Calculated properties

Crystal, Case, Theory, Remark, Result, experiment
Si, Ta in an interstitial position, DFT-HSE06, "a lower state may be missing; spin-orbit coupling matters here, and is left out; less sure for a partly filled d or f shell; a charge may not be stable; this method missed its lab check", (+2/+1) defect level above the top of the valence band 0.34 eV; (+2/+1) defect level below the bottom of the conduction band 0.80 eV; (+1/0) defect level above the top of the valence band 0.55 eV; donor ionization energy (+1/0) 0.59 eV, "Si (Fd-3m): defect level above the valence band 0.19 eV (for Ta, double donor, probably interstitial), defect level above the valence band 0.24 eV (for Ta, double donor, interstitial), defect level below the conduction band 0.58 eV (for Ta, donor, interstitial), defect level below the conduction band 0.58 eV (for Ta, donor, probably interstitial)"
CH3CH2CHC adsorbate on a Si/Ti-terminated (131) slab of C54-type TiSi2 (bulk axes a < b < c), -, rev-vdW-DF2, this method missed its lab check, E_form using CH4 gas and H2 gas as references 2.64 eV, -
polar orthorhombic (Pca21) Hf0.5Zr0.5O2 with Sc on 6.25% of the cation sites and Ta on 6.25% of the cation sites, "stress-free, one quasi-random Hf14Zr14Sc2Ta2O64 cell, uniform polarization reversal with the polar and spacer layers swapping roles", DFT (LDA), not checked against measurements; another path to the same state is lower, activation barrier for ferroelectric switching 133.4 meV per formula unit, -
non-crystalline InGaZnO4, "In atom (bonded to 5 O; 3.59 Å from the defect) at interstitial H (charge -1; as H on metal; nearest metals Zn at 1.7 Å, Zn at 1.7 Å, Zn at 2.6 Å, Zn at 2.8 Å and Zn at 3.3 Å)", HSE06 on r2SCAN geometries, "such values missed their lab check, which had only other elements; a learned potential made the glass; usually not the lowest form at this charge; includes a lasting rearrangement of the glass", C_Q(¹¹⁵In) 197 MHz, -